Simulation summary

[PET-OMat-S+D3(BJ) (machine-learned potential)] tin selenide (SnSe2), Sn(Se)^{×} defect in a sheet, 36-atom supercell at +0.5% equibiaxial in-plane strain, selenium-rich environment: formation enthalpy = 1.6 eV
[PET-OMat-S (machine-learned potential)] TiTaCN (space group R3m, No. 160), Vac(Ta)^{×} defect, 28-atom supercell, referenced to the pure elements: formation enthalpy = 2.9 eV
[GGA-PBE] platinum palladium silicide (PtPdSi2) (space group P2_1/m, No. 11), Vac(Pd)^{×} defect, 32-atom supercell, referenced to the pure elements (remark: doubtful: it includes the strain energy of another functional's geometry): formation enthalpy = 1.4 eV
[LDA] Ti2CN (space group R-3m), neutral N vacancy, 28-atom cell, from the pure elements (remark: doubtful: it includes the strain energy of another functional's geometry): formation enthalpy = 3.3 eV